First-principles data

Crystal; Space group; System; Functional; Remark; Result
monoclinic ZrO2; P21/c; Cl on O's site next to Sr on Zr's site, charge -2, spin 1/2, on the O site with 3 Zr at a mean 2.09 Å, about C1 symmetry, nucleus: Zr with 7 O at 2.05 to 2.27 Å, 5.57 Å from the atom with the most spin; DD-PBE0 on HSE06 geometries; not checked against measurements; CQ(⁹¹Zr) -26.0 MHz
HfZrO4; Pc; La on Zr's site next to Sr on Hf's site, polar orthorhombic phase, Hf and Zr in alternate (001) planes, charge 0, spin 1/2, about C1 symmetry, nucleus: Zr with 7 O at 2.11 to 2.19 Å, 2.14 Å from the atom with the most spin; r2SCAN on HSE06 geometries; the defect's images may have set the spin's place; "CQ(⁹¹Zr) 9.67 MHz; Voronoi spin population of the atom -0.007 electrons"